DFT results

At the r2SCAN+rVV10 level, a two-dimensional structure of monoclinic PbCdBr2I2 (C2/m, #12) (number of layers: 3) shows an electron affinity (EA) of 3.71 eV. According to r²SCAN, the (110) face of tetragonal Mg-In-Al compound Mg5In4Al (P4/mmm, #123) (film thickness 6.8 Å) has a specific surface energy of 0.67 J m⁻². At the r2SCAN+SOC level, Y2PdGe (P21/m) shows a density of electronic states g(E) within roughly 0.2 eV on either side of the Fermi level of 0.259 states/eV per atom. At the r²SCAN level, trigonal Ta-Cr-Ga compound Ta3Cr8Ga (P3m1, #156) shows a unit-cell parameter a of 4.830 Å and a unit-cell edge length c of 7.943 Å. According to PBEsol, the Hf_Zr defect in trigonal YZr2N3 (yttrium zirconium nitride) (P-3m1, #164) (substitution level 1/8) has a density of electronic states g(E) within roughly 0.4 eV on either side of the Fermi level of 0.280 states/eV per atom. At the MS2 level, the (100) surface of Hf2N2Se (Immm) (7.1 Å film) shows an IP of 4.20 eV. At the HISS level, the Si_P defect in tetragonal KMoPO5Cl (P4/nmm, #129) (substitution level 1/4) (remark: doubtful: the result may have an error that comes from the set-up or the analysis) shows a highest spin moment of any atom of 0.399 μB. According to TASK, the Ta_Mo defect (next to 4 S and 2 Se) in triclinic MoVS3Se (P1, #1) (substitution level 1/4) has a density of electronic states g(E) within roughly 0.4 eV on either side of the Fermi level of 0.287 states/eV per atom, an electron spin polarization in an energy window around EF of -43.37 %, a total spin moment per cell of 4.243 μB and a highest spin moment of any atom of 1.298 μB.